1. corundum (alumina), N_O-H_i associate, charge +1, C1 symmetry, local vibrational mode: the 2nd highest of 2, a bend or wag of H across its bond to N: r²SCAN share of the mode's kinetic energy (on the defect's H) 0.94, angle of the motion from the c axis (for the defect's H) 48 degrees
2. gallium nitride, Mn_Ga-H_i associate, charge +1, Cs symmetry, local vibrational mode: the highest of 4, mainly a stretch of N-H: r²SCAN share of the mode's kinetic energy (on the defect's H) 0.94, share of the mode's kinetic energy (on an N 1.02 Å from the defect's H) 0.06, angle of the motion from the c axis (for the defect's H) 3 degrees
3. monoclinic hafnium oxide (space group P2_1/c), Zr_Hf-H_i associate, charge -1, C1 symmetry, local vibrational mode: the 2nd highest of 3: r²SCAN share of the mode's kinetic energy (on the defect's H) 0.98
4. diamond cubic Si (space group Fd-3m), interstitial C next to interstitial O, charge 0, Cs symmetry, local vibrational mode: the 2nd highest of 5: r²SCAN share of the mode's kinetic energy (on the defect's C) 0.72, share of the mode's kinetic energy (on a Si 1.76 Å from the defect's C) 0.18, share of the mode's kinetic energy (on a Si 1.78 Å from the defect's C) 0.09, angle of the motion from a ⟨100⟩ direction (for the defect's C) 21 degrees
5. 4H-silicon carbide, B_C-Cl_C associate, 4H polytype, charge 0, C1 symmetry, local vibrational mode: the only one, mainly a stretch of Si-B: r²SCAN (remark: may lie within the host's longitudinal optical band) share of the mode's kinetic energy (on the defect's B) 0.66, share of the mode's kinetic energy (on a Si 1.85 Å from the defect's B) 0.13, angle of the motion from the c axis (for the defect's B) 81 degrees
6. alpha-quartz SiO2 (space group P3221), Al on Si's site next to C on Si's site, charge -1, C1 symmetry, local vibrational mode: the 4th highest of 5, in a phonon gap: r²SCAN share of the mode's kinetic energy (on an O 1.42 Å from the defect's C) 0.26, share of the mode's kinetic energy (on an O 1.41 Å from the defect's C) 0.22, share of the mode's kinetic energy (on a nearby Si, the higher in share of 2 such) 0.16, share of the mode's kinetic energy (on the defect's C) 0.13, share of the mode's kinetic energy (on a nearby Si, the lower in share of 2 such) 0.13, share of the mode's kinetic energy (on an O 1.32 Å from the defect's C) 0.04
7. beta-silicon nitride, C_Si-C_Si associate, charge -4, C1 but nearly Cs symmetry, local vibrational mode: the 4th highest of 5 found about its light atoms, mostly of atoms other than the defect's C and C, in a phonon gap: r²SCAN (remark: the structure may be metastable in r2SCAN; further local modes may be missing) share of the mode's kinetic energy (on a nearby Si, the 2nd highest in share of 3 such) 0.02, share of the mode's kinetic energy (on a nearby Si, the 3rd highest in share of 3 such) 0.02
8. monoclinic gallium oxide, O_i-O_i associate, charge +2, at a 3-fold site of O, C1 symmetry, local vibrational mode: the highest of 2, shared by the defect's O and O: r²SCAN share of the mode's kinetic energy (on the other of the defect's two O) 0.36, share of the mode's kinetic energy (on one of the defect's two O) 0.31, share of the mode's kinetic energy (on an O 1.41 Å from the defect's O, the higher in share of 2 such) 0.18, share of the mode's kinetic energy (on an O 1.41 Å from the defect's O, the lower in share of 2 such) 0.14